rhombohedral Nd5Se2S2 (No. 166), (0001) slab by RPBE => ΔE_N (RPBE) -2.11 eV
triclinic Co14Pd2Si16C (No. 1), ISPIN = 1 by DFT (r2SCAN) => calculated band gap 0.00 eV